Calculated properties

Within PBEsol ΔSCF on r2SCAN+rVV10 geometries, a surface Zn atom (bonded to 3 O, and to F of the adsorbate; level with the adsorbate-free surface's top heavy atom; Zn-O 1.89 to 2.02 Å, Zn-adsorbate F 2.07 Å) beside reacted HF (split into F (on Zn) and H (on O)) on ZnO(10-10) (wurtzite, clean surface) (adsorbed at a surface density of 0.75 × 10¹⁴ per cm²) (remark: its lab check passed, but had no case like this; other products may be lower) is found to have a ΔEB(Zn 2p3/2) relative to the substrate line of 0.27 eV.